DFT results

1. PdCuZnAl, (110) film, about 11 Å thick, with Sn for the outermost Al: HSEsol calculated bandgap energy 0.00 eV
2. BiYBa(100) (I4/mmm), 9.8 Å slab: DFT (PBEsol) surface energy per unit area 0.70 J m⁻²
3. PtSn3Zr2Se6Te6 (Cm): r2SCAN+D3(BJ) mean atomic volume 27.7 A^3/atom
4. Cr4InAuS8 (F-43m), point defect V_Cr⁰, 28-atom supercell: DFT (PBEsol) calculated occupied-unoccupied gap 0.000 eV
5. RuLaBa2O6 (R-3), point defect As_O, site fraction 1/18: HSE06 hybrid DFT (remark: not the ground state; doubtful: the run may have ended in a false, metastable or unconverged electronic or spin state) calculated largest energy gap near the Fermi level 0.278 eV, calculated occupied-unoccupied gap 0.000 eV
6. SnHf2Se5Te (Cm), two-dimensional crystal, thickness 1 layer: HSE06+D3 average nearest-neighbor distance 2.661 Å, z_max − z_min of the atomic positions 3.352 Å, lattice parameter a 3.809 Å, unit cell dimension b 19.98 Å
7. TiMn2AgLiSe6 (P312): DFT (PBEsol) ΔEf -0.65 eV atom⁻¹
8. AlZnY2(110) (Fm-3m), 5.0 Å slab: mBEEF (remark: doubtful: it includes the strain energy of another functional's geometry) surface energy per unit area 1.12 J m⁻²
9. Rh2AgSe4 (I41/amd), I substituting for Se, 1 in 16: r2SCAN+SOC DOS within ~0.4 eV of EF 0.434 states/eV per atom
10. Pb7S5Se2 (I4/mmm), point defect S_Se⁰, relative to the pure elements, supercell of 28 atoms: r2SCAN meta-GGA energy of formation -0.03 eV
11. Nb4Au (C2/m): PET-MAD-S 1.6 (machine-learned potential) Voigt–Reuss–Hill shear modulus 43.49 GPa, Young's modulus (Voigt–Reuss–Hill average) 119.1 GPa, ν (Hill average) 0.369, longitudinal acoustic velocity (polycrystalline average) 4.471 km/s, polycrystalline shear wave velocity 2.036 km/s, Debye characteristic temperature from elastic data 260.7 K
12. ZnSe(11-20) (R3m), 9.9 Å slab: r2SCAN meta-GGA EA 3.56 eV [observed: ZnSe (cubic, F-43m): electron affinity 4.09 eV]
13. PaCl4 (I41/amd), (001) surface, 7.5 Å film: r2SCAN meta-GGA EA 4.89 eV
14. HfInCuO4 (Pmc2_1), point defect La_Hf, site fraction 1/4: r2SCAN meta-GGA lattice parameter a 3.309 Å, unit cell dimension b 9.749 Å, lattice constant c 5.423 Å, average of the 6 shortest interatomic distances from the doping site 2.484 Å, relative change in mean atomic volume -1.223 %
15. CdNa2SiSe2S2 (C2): HSEsol reciprocal of the direction-averaged inverse hole effective mass 0.760 m_e, energy of mixing ΔE_mix (reference states: Na2CdSiSe4 and Na2CdSiS4, both in space group I-42m) 2.359 meV atom⁻¹
16. Sn3Au2(10-10) (R-3c), 8.4 Å slab: DFT (PBEsol) surface energy per unit area 0.51 J m⁻²